{"formula": "monoclinic SrNb3O7N", "sg": "Cm", "xc": "DFT-r2SCAN", "number of electrons in occupied 4d states per Nb atom": 2.6, "occupied Nb 4d band centre relative to the VBM [eV]": -4.29, "number of electrons in occupied 2p states per O atom": 4.9, "occupied O 2p band centre relative to the VBM [eV]": -3.35, "number of electrons in occupied 2p states per N atom": 4.1, "occupied N 2p band centre relative to the VBM [eV]": -1.77}
{"formula": "tetragonal Nb2Pt9Ga intermetallic", "sg": "P4/mmm", "xc": "DFT-r2SCAN", "number of electrons in occupied 4d states per Nb atom": 4.0, "occupied Nb 4d band centre relative to EF [eV]": -4.37, "number of electrons in occupied 5d states per Pt atom": 8.9, "occupied Pt 5d band centre relative to EF [eV]": -4.26, "number of electrons in occupied 4s states per Ga atom": 1.3, "occupied Ga 4s band centre relative to EF [eV]": -7.57}
{"formula": "tetragonal CuAu4Si (copper gold silicide)", "sg": "P4/mmm", "xc": "DFT-r2SCAN", "number of electrons in occupied 3d states per Cu atom": 9.8, "occupied Cu 3d band centre relative to EF [eV]": -2.47, "number of electrons in occupied 5d states per Au atom": 9.7, "occupied Au 5d band centre relative to EF [eV]": -4.88, "number of electrons in occupied 3p states per Si atom": 3.1, "occupied Si 3p band centre relative to EF [eV]": -4.82}
{"formula": "tetragonal HoZrSb (holmium zirconium antimonide)", "sg": "I4/mmm", "xc": "r²SCAN+rVV10", "number of electrons in occupied 5d states per Ho atom": 2.3, "occupied Ho 5d band centre relative to EF [eV]": -1.95, "number of electrons in occupied 4d states per Zr atom": 3.2, "occupied Zr 4d band centre relative to EF [eV]": -1.48, "number of electrons in occupied 5s states per Sb atom": 1.4, "occupied Sb 5s band centre relative to EF [eV]": -10.01}
{"formula": "orthorhombic Y3InS (yttrium indium sulfide)", "sg": "Cmcm", "xc": "r²SCAN+rVV10", "number of electrons in occupied 4d states per Y atom": 2.1, "occupied Y 4d band centre relative to EF [eV]": -2.03, "number of electrons in occupied 5s states per In atom": 1.2, "occupied In 5s band centre relative to EF [eV]": -5.53, "number of electrons in occupied 5p states per In atom": 2.6, "occupied In 5p band centre relative to EF [eV]": -1.50}
{"formula": "trigonal BaLaAg2Sb2 (barium lanthanum silver antimonide)", "sg": "P-3m1", "xc": "r²SCAN+rVV10", "number of electrons in occupied 4d states per Ag atom": 9.8, "occupied Ag 4d band centre relative to EF [eV]": -5.69, "number of electrons in occupied 5s states per Sb atom": 1.6, "occupied Sb 5s band centre relative to EF [eV]": -10.03, "number of electrons in occupied 5p states per Sb atom": 4.2, "occupied Sb 5p band centre relative to EF [eV]": -2.94}
{"formula": "triclinic C20H22F4I2N4O2", "sg": "P-1", "xc": "r²SCAN+rVV10", "number of electrons in occupied 2p states per N atom": 3.7, "occupied N 2p band centre relative to the VBM [eV]": -4.51, "number of electrons in occupied 5p states per I atom": 4.9, "occupied I 5p band centre relative to the VBM [eV]": -0.63, "number of electrons in occupied 2p states per F atom": 5.2, "occupied F 2p band centre relative to the VBM [eV]": -5.59}
{"formula": "orthorhombic Sr2PdGe (strontium palladium germanide)", "sg": "Amm2", "xc": "DFT-r2SCAN", "number of electrons in occupied 4d states per Pd atom": 9.6, "occupied Pd 4d band centre relative to EF [eV]": -3.03, "number of electrons in occupied 4s states per Ge atom": 1.7, "occupied Ge 4s band centre relative to EF [eV]": -8.24, "number of electrons in occupied 4p states per Ge atom": 3.9, "occupied Ge 4p band centre relative to EF [eV]": -1.85}